DFT results

At the r2SCAN level, calciotantite (CaTa4O11) shows an electron mass (in the ab plane) of 12 m_e and an electron mass (along c) of 1.1 m_e.
According to r2SCAN, TiAuGaAl in Pmmm has a reflectance (450 nm) of 46 %, a reflectance (550 nm) of 47 %, a reflectance (633 nm) of 50 % and a reflectance (650 nm) of 51 %.
At the r2SCAN level, BiSc6Se5 in C2/m shows an electrons per atom (filled shells, Bi 6s) of 1.6, a band centre from the Fermi level (filled shells, Bi 6s) of -11.76 eV, an electrons per atom (filled shells, Bi 6p) of 4.0, a band centre from the Fermi level (filled shells, Bi 6p) of -2.92 eV, an electrons per atom (filled shells, Sc 3d) of 1.9 and a band centre from the Fermi level (filled shells, Sc 3d) of -3.10 eV.
At the r2SCAN level, Ca2Rh3Ir in P6_3/mmc, #194 shows an electrons per atom (filled shells, Rh 4d) of 8.4, a band centre from the Fermi level (filled shells, Rh 4d) of -2.40 eV, an electrons per atom (filled shells, Ir 5d) of 8.1 and a band centre from the Fermi level (filled shells, Ir 5d) of -2.66 eV.
At the r2SCAN+rVV10 level, KAgZnS2 in Cmme, #67 shows an electron mass (along b) of 0.33 m_e, an electron mass (along a) of 0.42 m_e and an electron mass (along c) of 0.47 m_e.
According to r2SCAN, LaNi5Ge2 in Immm has a unscreened plasma energy of free electrons of 2.98 eV, a least unscreened plasma energy over polarisations of 2.60 eV, a lowest plasmon of 15.35 eV, a plasmonic quality −ε1/ε2 at 633 nm of 0.34, a sunlight absorbed by an opaque piece of 39 % and a daylight through a 10 nm film of 30 %.
At the r2SCAN level, BaSrPdSi3 in Fmmm shows a mean Bader basin volume (Ba) of 26.3 Å³, a mean Bader basin volume (Sr) of 20.0 Å³, a mean Bader basin volume (Pd) of 26.1 Å³ and a mean Bader basin volume (Si) of 24.8 Å³.
At the r2SCAN level, Sc5Ir4Al in P4/mmm, #123 shows a field gradient Vzz (Al) of 0.88 ×10²¹ V/m², a field gradient's asymmetry (Al) of 0.00, a quadrupole coupling size (Al) of 3.11 MHz and a highest NQR line (Al) of 0.932 MHz.